Simulation summary

Au4 Bi5 Mg1 [C2/m] by r2SCAN+rVV10 => unscreened plasma energy of free electrons 3.75 eV, least unscreened plasma energy over polarisations 3.00 eV, lowest plasmon 11.27 eV, plasmonic quality −ε1/ε2 at 633 nm 0.33, sunlight absorbed by an opaque piece 35 %, daylight through a 10 nm film 18 %
Al1 C2 V4 [Cmcm] by r2SCAN => unscreened plasma energy of free electrons 3.07 eV, least unscreened plasma energy over polarisations 2.08 eV, lowest plasmon 22.63 eV, sunlight absorbed by an opaque piece 44 %, daylight through a 10 nm film 20 %, width of hyperbolic range 0.00 eV
Ga1 La1 O4 Sr1 [I4mm] by r2SCAN => electron density of states mass 0.72 m_e, effective density of conduction states at 300 K 1.5e+19 per cm³, distance to the next conduction band 1.27 eV, hole mass 2.5 m_e, hole density of states mass 7.7 m_e, effective density of valence states at 300 K 5.3e+20 per cm³
Co2 Sb2 Sc1 Ta1 [Pmn2₁] by r2SCAN => electron density of states mass 3.0 m_e, effective density of conduction states at 300 K 1.3e+20 per cm³, distance to the next conduction band 0.00 eV, hole mass 1.1 m_e, hole density of states mass 2.1 m_e, effective density of valence states at 300 K 7.8e+19 per cm³
YIr2Ga5 [Immm] by r2SCAN => elastic constant (C44) 36.5 GPa, elastic constant (C55) 43.3 GPa, elastic constant (C66) 46.5 GPa
Ga1 Pd2 Pt1 [Fmmm] by r2SCAN => interband ε2 (0.5 eV) 52, interband ε2 (0.75 eV) 39, interband ε2 (1 eV) 32, interband ε2 (1.25 eV) 34, interband ε2 (1.5 eV) 31, interband ε2 (2 eV) 30
Au1 In1 P2 [C2/m] by r2SCAN => volume 20.6 Å³/atom
HfVAl [Cmcm] by r2SCAN => plasma frequency 2.66 eV, rms Fermi velocity 2.85 ×10⁵ m/s, resistivity times mean free path 21.5 ×10⁻¹⁶ Ω m², lowest plasma frequency 1.95 eV, highest plasma frequency 3.11 eV, resistivity times mean free path along best axis 16.5 ×10⁻¹⁶ Ω m²
Al2 Fe5 Ga1 [I4/mmm] by r2SCAN => states at the Fermi level 0.70 per eV per atom
C₂H₅LiO₂ [Pbca] by r2SCAN+rVV10 => elastic constant (C11) 43.2 GPa, elastic constant (C12) 19.6 GPa, elastic constant (C13) 11.5 GPa, elastic constant (C22) 30.8 GPa, elastic constant (C23) 10.8 GPa, elastic constant (C33) 27.1 GPa
Tb2OSeF2 [P63/m] by r2SCAN => field gradient Vzz (O) 1.32 ×10²¹ V/m², field gradient's asymmetry (O) 0.13, quadrupole coupling size (O) 0.818 MHz, highest NQR line (O) 0.245 MHz, field gradient Vzz (Se) -5.11 ×10²¹ V/m², field gradient's asymmetry (Se) 0.57
As2 Mg1 Mn1 O7 [P2₁/c] by r2SCAN+U => distance to the next valence band of its spin 0.06 eV
Cs2 Na1 Se4 Ta1 [Fddd] by r2SCAN+rVV10 => nearest neighbours (Ta–Se) 2.40 Å, nearest neighbours (Na–Se) 2.83 Å, nearest neighbours (Cs–Se) 3.66 Å
In2 Mg1 Ni2 [Pmmn] by r2SCAN => interband ε2 (0.5 eV) 69, interband ε2 (0.75 eV) 28, interband ε2 (1 eV) 18, interband ε2 (1.25 eV) 14, interband ε2 (1.5 eV) 12, interband ε2 (2 eV) 8.0
CsTbMgTe3 [Cmcm] by r2SCAN+rVV10 => distance to the next valence band 0.03 eV
Ni3 S2 Se2 V1 [Cmm2] by r2SCAN => electrons per atom (filled shells, S 3p) 4.6, band centre from the Fermi level (filled shells, S 3p) -4.51 eV
Y2GeS [I41/amd] by r2SCAN => reflectance (450 nm) 35 %, reflectance (550 nm) 35 %, reflectance (633 nm) 37 %, reflectance (650 nm) 38 %
Cu1 Si2 Sr1 [P2₁/m] by r2SCAN => wavelength (dip in reflectance) 580 nm, reflectance (dip in reflectance) 43 %
C₁₂H₈Br₂CoN₄ [Pnnm] by r2SCAN+rVV10 shifted to the HSE06 gap => onset of direct absorption at 1 per μm 3.33 eV, calculated onset above band gap 0.38 eV, onset of direct absorption at 10 per μm 4.33 eV, direct absorption at 589 nm 0.00 per μm, efficiency of an ideal solar cell 0.5 μm thick by direct absorption 1.6 %
CuPaBO5 [C2/c] by HSE06 => calculated least direct gap 3.80 eV, calculated band gap with spin-orbit coupling 3.72 eV
Ag4 In1 Y1 [F4̄3m] by r2SCAN => colour CIELAB (L*) 90, colour CIELAB (a*) -1, colour CIELAB (b*) 3, colour CIELAB (C*) 3
Cu3 Pd1 Y4 [Pmm2] by r2SCAN => permittivity at 633 nm (ε1) -8.1, permittivity at 633 nm (ε2) 12
Ge2 In1 Yb2 [P4/mbm] by r2SCAN => unscreened plasma energy of free electrons 2.80 eV, least unscreened plasma energy over polarisations 2.52 eV, lowest plasmon 13.59 eV, sunlight absorbed by an opaque piece 45 %, daylight through a 10 nm film 23 %, width of hyperbolic range 0.00 eV
Al3 Ca2 Ni1 [R3̄m] by r2SCAN => states at the Fermi level per eV per atom of its element (Ca 3d) 0.41, states at the Fermi level per eV per atom of its element (Ni 3d) 0.59, states at the Fermi level per eV per atom of its element (Al 3p) 0.39